| crystal | theory | C-Si distance in the transition state (breaking bond) [Å] | magnitude of the transition state's imaginary frequency (rigid slab) [cm-1] | net Bader charge on the adsorbate in the transition state [e] | zero-point correction to the forward barrier [eV] |
|---|---|---|---|---|---|
| SiH$_{2}$CH$_{3}$(ads) → CH$_{3}$(ads) + SiH$_{2}$(ads) on NiSi(010) (Ni–Si termination, axis order b < a < c) | rev-vdW-DF2 | 2.18 | 199 | -0.25 | -0.01 |